First-principles data

trigonal CaGeSeO6 in P312, No. 149
functional: GGA-PBEsol
me*: 0.56 m_e

orthorhombic K2TlPO4 in Imm2, No. 44
functional: AM05
remark: doubtful
me*: 1.11 m_e

orthorhombic Mg2CdZnTe3Se in Pmm2, No. 25
functional: vdW-DF3-opt1
me*: 0.13 m_e

BeMgSn2P4 in I-42m
functional: HSE06
me*: 0.17 m_e

monoclinic C3ClN in P21/m, No. 11
functional: rVV10
me*: 1.09 m_e

hexagonal Ca3SeC3 in P-6m2, No. 187
functional: r²SCAN
me*: 1.20 m_e

rhombohedral NaScIn2Cl6 in R3, No. 146
functional: GGA-PBEsol
remark: doubtful
me*: 3.02 m_e

orthorhombic CdSb2 in Pna21, No. 33
functional: PBEsol+D3(BJ)
me*: 0.11 m_e

orthorhombic gallium arsenate (GaAsO4) in Cmmm, No. 65
functional: LDA
me*: 0.21 m_e

B4PAsSb2 in R3m
functional: mBJ
me*: 0.33 m_e

CdHgZn2S4 in I-4
functional: r2SCAN+D3(BJ)
me*: 0.15 m_e

orthorhombic Bi3SbS4O4 in Amm2, No. 38
functional: r²SCAN
remark: doubtful: the gap is so narrow that the bands may be inverted
me*: 0.36 m_e